DFT results

At the r2SCAN+rVV10 level, a free-standing fluorite (Fm-3m) CeO2(111) slab with 5 cation layers (+2% equibiaxial strain, adsorbate-free) (remark: not checked against measurements) shows a ⟨d_M–O⟩ for surface μ_3-O of 2.37 Å, an average Bader charge of 3-fold coordinated surface O of -1.19 e, a ⟨d_M–O⟩ for surface μ_4-O of 2.36 Å and an average Bader charge of 4-fold coordinated surface O of -1.17 e.